First-principles data

1. beta-Si3N4, point defect Pt_Si, charge +1, spin 1/2, about Cs symmetry, nucleus: N with 3 Si at 1.71 to 1.73 Å, 4.39 Å from the atom with the most spin: DD-PBE0 on HSE06 geometries ¹⁴N isotropic hyperfine coupling constant 4.27 MHz, axial part b of the ¹⁴N hyperfine interaction (A∥ = a_iso + 2b) 1.50 MHz, ¹⁴N NQCC -2.08 MHz, Voronoi spin population of the atom 0.026 electrons
2. w-AlN, point defect As_Al, charge -3, spin 1/2, about C1 symmetry, nucleus: N with 4 Al at 1.81 to 2.04 Å, 2.42 Å from the atom with the most spin: DD-PBE0 on HSE06 geometries (remark: this charge is never the stable one) ¹⁴N isotropic hyperfine coupling constant 5.58 MHz, axial part b of the ¹⁴N hyperfine interaction (A∥ = a_iso + 2b) 2.16 MHz, ¹⁴N NQCC 0.35 MHz, Voronoi spin population of the atom 0.040 electrons
3. wurtzite GaN, point defect Cu_Ga, charge +1, spin 3/2, about C3v symmetry, nucleus: N with 1 Cu at 1.96 Å and 3 Ga at 1.97 to 1.98 Å, 1.96 Å from the atom with the most spin, mean of 3 alike: DFT-HSE06 ¹⁴N isotropic hyperfine coupling constant 9.31 MHz, axial part b of the ¹⁴N hyperfine interaction (A∥ = a_iso + 2b) 5.58 MHz, ¹⁴N NQCC 2.02 MHz, EFG asymmetry parameter η 0.00, Voronoi spin population of the atom 0.431 electrons, net s-electron spin within the atom's projector augmented-wave sphere 0.015 electrons
4. sinoite (Si2N2O), nearest-neighbor F_O–H_i pair, charge -1, spin 1/2, about Cs symmetry, nucleus: N with 3 Si at 1.71 to 1.79 Å, 1.79 Å from the atom with the most spin, mean of 2 alike: PBEsol on HSE06 geometries (remark: this charge is never the stable one) ¹⁴N isotropic hyperfine coupling constant 20.2 MHz, axial part b of the ¹⁴N hyperfine interaction (A∥ = a_iso + 2b) 1.64 MHz, ¹⁴N NQCC -2.21 MHz, Voronoi spin population of the atom 0.041 electrons